Computed values

Q: What does r²SCAN+rVV10 give for a (111)-stacked superlattice of MgO and ZnO, both in the sodium chloride structure (alternating 2 and 1 cation planes, zero stress) (remark: not checked against measurements)?
A: The formation energy from 0.667 MgO (rock salt) + 0.333 ZnO (wurtzite) is 50.0 meV per formula unit.